Calculated properties

formula	space group	theory	magnetic moment [μB per atom]
CsRb(SCN)2	Pmm2	DFT-PBEsol	0.00
W3ReB4	Amm2	DFT-r2SCAN	0.00
Hf2CuZn	Fm-3m	DFT-r2SCAN	0.24
H2SiO2	R-3m	DFT-r2SCAN	0.00
Li2Mn2Hg13O3	P-1	DFT-r2SCAN	0.00
Tl2MoO4	R3	r2SCANh	0.00
VNi3Be4	P4/mmm	DFT-r2SCAN	0.35
IrTeBr	R3m	r2SCAN+rVV10	0.00
VCoGa8	Imma	DFT-r2SCAN	0.00
Cu2TiO3	Cm	DFT-HSE06	0.00
RbNaPtSe2	Cmc21	r2SCAN+rVV10	0.00
YMgCu	P-62m	DFT-PBE	0.00
Cs2TaI7	Fm-3m	r2SCAN+rVV10	0.00
ScMn4Al8	I4/mmm	DFT-r2SCAN	0.00
BiTe2Br4	P-1	r2SCAN+rVV10	0.00
Ag2OsNbO6	C2	DFT-r2SCAN	0.00
Na3PO4	I-42m	DFT-HSE06	0.00
ScNi4Pb	F-43m	DFT-r2SCAN	0.00
CsCrSnS4	Pm	r2SCAN+rVV10	0.00
RbZn4P3	P4/mmm	LAK	0.00
Ti8Sn	Cmcm	DFT-PBE	0.00
BiGaTeO6	P312	DFT-HSE06	0.00
NaYCl4	P2/c	r2SCANh	0.00
LiOH·H2O	Pm	r2SCAN+rVV10	0.00
Ni2TiO4	Fd-3m	r2SCAN+U	0.57
BaAlO2I	C2221	r2SCAN+rVV10	0.00
LiMnFeO4	Imma	r2SCAN+rVV10	0.29
RaCu2S2	Fmmm	DFT-r2SCAN	0.00
MgGeF6	Fm-3m	DFT-r2SCAN	0.00
Na3CrO4	I-42m	DFT-r2SCAN	0.12
Th2SeS3	Pmc21	rev-vdW-DF2	0.00
LiTi2B6	P6/mmm	DFT-PBE	0.00